DFT results

1. amorphous SiO2 with 4.1 OH per nm², surface Si atom (bonded to 3 O, and to S of the adsorbate; 1.3 Å below the adsorbate-free surface's top heavy atom) beside adsorbed atomic S, coverage 0.69 per nm²: r2SCAN ΔSCF on r2SCAN+rVV10 geometries (remark: its lab check passed, but had no case like this; one small patch, and a learned potential made the glass; the surface is metastable, as it has a lower form; a bond of the surface opens) Si 2p3/2 XPS peak position on a binding-energy scale zeroed at the adsorbate-free surface's vacuum level and calibrated with one measured line 108.61 eV, Si 2p3/2 binding energy shift relative to the substrate peak -0.25 eV, initial-state contribution to the substrate-referenced silicon 2p3/2 binding-energy shift -0.05 eV, ΔBE_final(Si 2p3/2) vs. substrate peak -0.20 eV
2. H-covered 4H-SiC(11-20), reaction CH3(g) + H* → CH4(g) (abstraction by a radical) at a surface Si atom, 1.07 nm² cell: transition-state theory on ωB97M-V//r2SCAN+rVV10 with a CCSD(T) cluster correction (remark: r2SCAN+rVV10 missed its lab check on barriers) log10 of the reaction rate per free site in s⁻¹ from the gas at 1 Torr and 1100 °C 3.2, log10 of the reaction rate per free site in s⁻¹ from the gas at 1 Torr and 1350 °C 3.5, log10 of the reaction rate per free site in s⁻¹ from the gas at 1 Torr and 1600 °C 3.7
3. MgCu2 (Fd-3m), (111) top surface, current in that plane and perpendicular to [10-1], single crystal with fully diffuse surfaces: r2SCAN + a Boltzmann size-effect model (remark: not checked against measurements; its bulk resistivity comes from a calculation that missed its lab check) film resistivity ρ at t = 5 nm, T = 295 K 9.68 μΩ cm, film resistivity ρ at t = 10 nm, T = 295 K 7.33 μΩ cm, film resistivity ρ at t = 20 nm, T = 295 K 6.00 μΩ cm
4. amorphous TiO2 surface with an OH density of 4.1 nm⁻², acetic acid adsorbed, 1.46 nm² cell: HSE06-D3(BJ)//r2SCAN+rVV10 (remark: not checked against measurements; one patch of a glass that a learned potential made) molecular adsorption energy (negative if bound) -1.32 eV
5. gaseous Y(MeCp), name: (methylcyclopentadienyl)yttrium: binary-encounter-Bethe (BEB) theory on Hartree-Fock orbitals with an ωB97M-V threshold (remark: not checked against measurements; Hartree-Fock's electronic state may differ from DFT's; a ground state's spin is unsure) maximum total electron-impact ionization cross section 19.3 Å², energy of the electron-impact ionisation cross-section maximum 61 eV
6. InGaZnO4 (amorphous, low density, 5.53 g/cm³), Zn atom (bonded to 4 O at 1.94 to 2.16 Å), defect-free, quenched sample 4: r2SCAN with semicore states (remark: such values missed their lab check; a learned potential made the glass) ⁶⁷Zn quadrupolar coupling constant C_Q -22.7 MHz
7. SiIOH* → OH* + SiI* on Si-terminated Mo3Si(110): rev-vdW-DF2 (remark: this method missed its lab check) ETS − EIS, with the adsorbed reactant as initial state 0.56 eV
8. SiH3OH* → SiH2OH* + H* on Ru/Si-terminated RuSi(110) with the CsCl structure: RPBE//rev-vdW-DF2 (remark: it probably has a faster way to split) ETS − EIS, with the adsorbed reactant as initial state 0.40 eV, transition-state level on the energy profile, with the gas-phase reactant as zero -0.66 eV
9. orthorhombic Si2N2O (Cmc2_1), complex of a N vacancy defect and a Si vacancy defect (VN–VSi), charge 0, spin 1/2, about C1 symmetry, nucleus: Si with 1 O at 1.63 Å and 3 N at 1.72 to 1.73 Å, 3.71 Å from the atom with the most spin: r2SCAN on HSE06 geometries (remark: the isotropic part lacks core polarization) isotropic part of the ²⁹Si hyperfine tensor 1.87 MHz, ²⁹Si anisotropic hyperfine parameter b (with A∥ = a + 2b) -0.26 MHz
10. F + W system (two neutral atoms in free space), lowest electronic state found, classical scattering by the repulsive part of the potential, by centre-of-mass energy: scalar-relativistic ωB97M-V (remark: not checked against measurements) cross section for momentum transfer at an energy of 100 eV 2.91 Å², cross section for momentum transfer at an energy of 300 eV 1.82 Å², cross section for momentum transfer at an energy of 1000 eV 0.972 Å², cross section for momentum transfer at an energy of 3000 eV 0.480 Å²
11. MoOF(ads) on Mo(321): optB88-vdW//rev-vdW-DF2 (remark: the same calculation in rev-vdW-DF2 missed its lab check on binding energies) harmonic free energy of adsorption at 10 Pa and 200 °C -4.86 eV, harmonic free energy of adsorption at 10 Pa and 300 °C -4.57 eV, harmonic free energy of adsorption at 10 Pa and 400 °C -4.27 eV
12. MoOI4/MoSi2(110) (tetragonal phase, Mo/Si-terminated): detailed balance with unit sticking on RPBE//rev-vdW-DF2 (remark: the same calculation in rev-vdW-DF2 missed its lab check on binding energies) desorption rate constant at 200 °C, log10(k/s⁻¹) -23.5, desorption rate constant at 300 °C, log10(k/s⁻¹) -16.1, desorption rate constant at 400 °C, log10(k/s⁻¹) -10.9